{"formula": "ordered GdCoSi0.5Ge2.5", "sg": "Amm2", "xc": "DFT-PBEsol", "DOS within ~0.4 eV of EF [states/eV per atom]": 0.465, "spin polarisation of the electronic states near the Fermi level [%]": -29.85, "GH [GPa]": 58.94, "modulus of elasticity (Hill average) [GPa]": 150.6, "maximum zone-centre phonon frequency ω_max of the modelled cell [cm^-1]": 406.5, "highest spin moment of any atom [μ_B]": 6.925}
{"formula": "Pd3In", "sg": "Immm", "xc": "AM05", "DOS within ~0.4 eV of EF [states/eV per atom]": 0.587}
{"formula": "ordered ZrSe0.25S0.75", "sg": "I4mm", "xc": "GFN1-xTB (tight binding)", "DOS within ~0.4 eV of EF [states/eV per atom]": 3.438, "maximum zone-centre phonon frequency ω_max of the modelled cell [cm^-1]": 211.7}
{"formula": "ZrTaB4", "sg": "P6/mmm", "case": "2 + 2 superlattice", "xc": "WC", "DOS within ~0.4 eV of EF [states/eV per atom]": 0.198}